Calculated properties

Compound	Space group	System	Method	Remark	Result
LaY2In intermetallic	I-4m2	-	LDA	-	DOS within ~0.4 eV of EF 1.194 states/eV per atom
niobium vanadium phosphide NbVP	P31m	substitutional W on the vanadium site (W(V)), 1 in 9	r2SCAN-L	-	DOS within ~0.4 eV of EF 0.571 states/eV per atom
Hf4RuRh3 intermetallic	I4/mmm	-	r2SCAN	-	DOS within ~0.4 eV of EF 0.728 states/eV per atom
beta-WB	Cmcm	-	r2SCAN	-	DOS within ~0.4 eV of EF 0.357 states/eV per atom
Nb6Al7	R-3m	Hg substituting for Al (6-fold site), 1 in 28	HSE06	-	DOS within ~0.4 eV of EF 0.468 states/eV per atom
TaV2Mn3 intermetallic	P4/mmm	neutral Mn antisite on the vanadium site (Mn(V)), 24-atom cell	r2SCAN+rVV10	doubtful: the cells may be in different spin or electronic states, so their differences needn't come from the stated change	DOS within ~0.4 eV of EF 0.544 states/eV per atom; spin polarization around the Fermi energy -3.34 %; net spin magnetisation per cell 7.556 Bohr magnetons; largest local spin magnetic moment μ_spin 3.239 Bohr magnetons
TiS	P63/mmc	In substituting for Ti, 1 in 18	LDA	-	DOS within ~0.4 eV of EF 0.636 states/eV per atom
Ta4AuSiC2	P-6m2	neutral Au vacancy, 32-atom cell	SCAN	-	DOS within ~0.4 eV of EF 0.425 states/eV per atom
GeNb2SiSb2	P-4m2	neutral Ge interstitial (Ge(i)), 24-atom cell	r2SCAN	-	DOS within ~0.4 eV of EF 0.376 states/eV per atom
MgAu5Cu4 intermetallic	P4/mmm	-	r2SCAN	-	DOS within ~0.4 eV of EF 0.274 states/eV per atom
Sc3AsS2	C2/m	substitutional P on the As site (PAs), 1 in 5	WC	-	DOS within ~0.4 eV of EF 0.449 states/eV per atom
barium zinc gallium germanide Ba2Zn4Ga3Ge	C222	-	r2SCAN	-	DOS within ~0.4 eV of EF 0.421 states/eV per atom
NbRu2Ni intermetallic	P4/mmm	substitutional vanadium on the Nb site, 1 in 8	r2SCAN+SOC	-	DOS within ~0.4 eV of EF 0.776 states/eV per atom
β-Mn-type Mo3Al2C	-	-	MS0	-	DOS within ~0.4 eV of EF 0.628 states/eV per atom
SrCaCuGe2Si	Fmmm	neutral Ge interstitial (Ge(i)), 24-atom cell	r2SCAN+D3(BJ)	-	DOS within ~0.4 eV of EF 0.248 states/eV per atom
Ni3Ga2Al	P-3m1	Zn substituting for Ga, 1 in 12	HSE06	-	DOS within ~0.4 eV of EF 0.316 states/eV per atom
Ti2ZnAl3	P2/m	-	HSE12s	-	DOS within ~0.4 eV of EF 0.334 states/eV per atom
vanadium tungsten nitride VW3N4	Pmm2	neutral W vacancy (Vac(W)) (site 2 of 3), 32-atom cell	EV93	-	DOS within ~0.4 eV of EF 0.412 states/eV per atom
Hf7Ta intermetallic	Im-3m	-	r2SCAN	-	DOS within ~0.4 eV of EF 1.737 states/eV per atom
Y8Ge5S	I-4	neutral Y vacancy (VY) (3-fold site), 28-atom cell	r2SCAN	-	DOS within ~0.4 eV of EF 0.451 states/eV per atom
tantalum silicide TaSi2	P3112	substitutional Al on the Ta site (AlTa), 1 in 9	PBEsol	doubtful: the average over energy may be far from the value at the Fermi level itself, and can even change the other way	DOS within ~0.4 eV of EF 0.290 states/eV per atom
YNi3Cu2 intermetallic	P6/mmm	substitutional Co on the Cu site (CoCu), 1 in 12	r2SCAN	-	DOS within ~0.4 eV of EF 0.759 states/eV per atom; spin polarization around the Fermi energy -24.35 %; largest local spin magnetic moment μ_spin 1.653 Bohr magnetons
TiTaW2	P4mm	neutral H interstitial, 32-atom cell	HSE06	-	DOS within ~0.4 eV of EF 0.824 states/eV per atom
ε-Fe5Al8	-	-	MS-PBEl	-	DOS within ~0.4 eV of EF 0.361 states/eV per atom; spin polarization around the Fermi energy -38.32 %; largest local spin magnetic moment μ_spin 1.993 Bohr magnetons